First-principles data

Task: estimate the ωB97M(2)//PBE0-D3(BJ) result for the gas-phase reaction AlMe2(SiCl3) → AlMe2 + SiCl3 (remark: not checked against measurements).
Answer: bond dissociation enthalpy at 298 K 311.9 kJ/mol

Task: estimate the r2SCAN-D4//PBE0-D3(BJ) result for the gas-phase reaction SbCl3(CO) → SbCl3 + CO (remark: not checked against measurements; a ligand is only loosely held).
Answer: bond dissociation enthalpy at 298 K 6.9 kJ/mol

Q: What does ωB97M-V//PBE0-D3(BJ) give for the gas-phase reaction LuEt3 → LuEt2 + Et (remark: not checked against measurements)?
A: The bond dissociation enthalpy at 298 K is 275.0 kJ/mol, the Gibbs energy of reaction at 298 K and 1 bar is 213 kJ/mol, the Gibbs energy of reaction at 500 K and 1 bar is 170 kJ/mol and the Gibbs energy of reaction at 700 K and 1 bar is 129 kJ/mol.

Task: estimate the PBE0-D3(BJ) result for the gas-phase reaction Ru(allyl)2(CO)2 → Ru(allyl)2(CO) + CO (remark: this method missed its lab check).
Answer: bond dissociation enthalpy at 298 K 166.3 kJ/mol and reaction entropy at 298 K and 1 bar 157 J/(mol K)

Q: What does ωB97M(2)//PBE0-D3(BJ) give for the gas-phase reaction SnCl2(NH3) → SnCl2 + NH3 (remark: not checked against measurements)?
A: The bond dissociation enthalpy at 298 K is 88.4 kJ/mol.

Task: estimate the ωB97M-V//PBE0-D3(BJ) result for the gas-phase reaction SnI → Sn + I (remark: spin-orbit coupling is treated only roughly).
Answer: bond dissociation enthalpy at 298 K 240.4 kJ/mol, Gibbs energy of reaction at 298 K and 1 bar 217 kJ/mol, Gibbs energy of reaction at 500 K and 1 bar 202 kJ/mol and Gibbs energy of reaction at 700 K and 1 bar 185 kJ/mol

Task: estimate the ωB97M-V//PBE0-D3(BJ) result for the gas-phase reaction AlEt3(OMe2) → AlEt3 + Me2O (remark: this method missed its lab check).
Answer: bond dissociation enthalpy at 298 K 85.7 kJ/mol, Gibbs energy of reaction at 298 K and 1 bar 39 kJ/mol, Gibbs energy of reaction at 500 K and 1 bar 6 kJ/mol and Gibbs energy of reaction at 700 K and 1 bar -25 kJ/mol

Task: estimate the PBE0-D3(BJ) result for the gas-phase reaction GaMe2(OH) → GaMe2 + OH (remark: not checked against measurements).
Answer: bond dissociation enthalpy at 298 K 441.2 kJ/mol and reaction entropy at 298 K and 1 bar 147 J/(mol K)

Q: What does ωB97M(2)//PBE0-D3(BJ) give for the gas-phase reaction WCl(OiPr)5 → W(OiPr)5 + Cl?
A: The bond dissociation enthalpy at 298 K is 346.6 kJ/mol.

Task: estimate the r2SCAN-D4//PBE0-D3(BJ) result for the gas-phase reaction HfF4 → HfF3 + F (remark: not checked against measurements).
Answer: bond dissociation enthalpy at 298 K 662.4 kJ/mol

Task: estimate the r2SCAN-D4//PBE0-D3(BJ) result for the gas-phase reaction PbH2 → PbH + H (remark: spin-orbit coupling is treated only roughly).
Answer: bond dissociation enthalpy at 298 K 205.2 kJ/mol

Q: What does r2SCAN-D4//PBE0-D3(BJ) give for the gas-phase reaction LaCl2(OtBu) → LaCl2 + OtBu (remark: not checked against measurements)?
A: The bond dissociation enthalpy at 298 K is 477.8 kJ/mol.